ordinary-density a-SiO2 constructed with a bond-switching algorithm, one NH3 molecule, static geometry at the minimum-energy site of one simulation cell, centre 2.28 Å from the closest atom of the guest-free glass, closest contact N···Si = 2.01 Å by r2SCAN+rVV10 (remark: the glass is a bond-switching model) → highest harmonic normal-mode frequency of the gas species with the glass network fixed 3530 cm⁻¹, 2nd highest harmonic normal-mode frequency of the gas species with the glass network fixed 3500 cm⁻¹, rigid-host harmonic frequency ω of guest mode 3 (in descending order of frequency) 3410 cm⁻¹, 4th highest harmonic normal-mode frequency of the gas species with the glass network fixed 1630 cm⁻¹, 5th highest harmonic normal-mode frequency of the gas species with the glass network fixed 1610 cm⁻¹, 6th highest harmonic normal-mode frequency of the gas species with the glass network fixed 1320 cm⁻¹